Calculated properties

TaW₄MoN₆ [P-6m2, hexagonal], neutral Cᵢ, supercell of 48 atoms / HSE / mean density of states in a window of roughly ±0.4 eV centred on EF 0.305 states/eV per atom
Cu₇Si [Fm-3m, cubic], Ge(Si), 1 out of 4 / GGA-PBEsol / mean density of states in a window of roughly ±0.4 eV centred on EF 0.287 states/eV per atom
Hf₅Zr₂N₂ [C2/m, monoclinic] / r2SCAN+D3(BJ) / mean density of states in a window of roughly ±0.4 eV centred on EF 0.805 states/eV per atom
CaAu₂Si₂ [I4/mmm, tetragonal], neutral V(Ca), supercell of 25 atoms / rev-vdW-DF2 / mean density of states in a window of roughly ±0.4 eV centred on EF 0.362 states/eV per atom
LaHfAu2Ga2 [Amm2], neutral Au vacancy, 24-atom cell / rMS-RPBEl (remark: doubtful: the average over energy may be far from the value at the Fermi level itself, and can even change the other way) / mean density of states in a window of roughly ±0.4 eV centred on EF 0.633 states/eV per atom
Ni₉AgAu₂C₃ [P-3m1, trigonal] / optPBE-vdW / mean density of states in a window of roughly ±0.4 eV centred on EF 0.892 states/eV per atom / spin polarisation near the Fermi level -8.99 % / maximum local spin moment 0.189 μB / energy relative to the composition-weighted average of Ni₃AuC and Ni₃AgC in their Pm-3m forms -0.615 meV atom⁻¹
Hf₅Zn₂Al [Fmmm, orthorhombic] / HSE / mean density of states in a window of roughly ±0.4 eV centred on EF 0.657 states/eV per atom
Pd₆S [P-31c, trigonal], Pt(Pd), 1 out of 36 / N12 / mean density of states in a window of roughly ±0.4 eV centred on EF 0.680 states/eV per atom
Sc₂Ni₂Si [Immm, orthorhombic] / DFT-LDA / mean density of states in a window of roughly ±0.4 eV centred on EF 0.774 states/eV per atom
SnSiGe4C2 [Pm] / GFN1-xTB (tight binding) / mean density of states in a window of roughly ±0.4 eV centred on EF 0.252 states/eV per atom
Ag3Cu [P4/nmm] / r²SCAN / mean density of states in a window of roughly ±0.4 eV centred on EF 0.281 states/eV per atom
Pd₂₅Ge₉ [P-3, trigonal] / HSE / mean density of states in a window of roughly ±0.4 eV centred on EF 0.327 states/eV per atom
MgZr₃N [Pmmm, orthorhombic], neutral Zr(Mg), supercell of 30 atoms / r²SCAN / mean density of states in a window of roughly ±0.4 eV centred on EF 0.666 states/eV per atom
CuAl2-type Ta2Ni [I4/mcm] / DFT-LDA / mean density of states in a window of roughly ±0.4 eV centred on EF 0.954 states/eV per atom
W2Re2SSe7 [P1], neutral W-on-Se antisite (site 3 of 7), 24-atom cell / r²SCAN (remark: doubtful: the cells may differ in a second way, such as a distortion that only some of them made, so their differences needn't come from the stated change) / mean density of states in a window of roughly ±0.4 eV centred on EF 0.370 states/eV per atom
HfZr₅P₆ [C2/m, monoclinic], Ta(Zr) (site 3 of 3), 1 out of 15 / HSE / mean density of states in a window of roughly ±0.4 eV centred on EF 0.427 states/eV per atom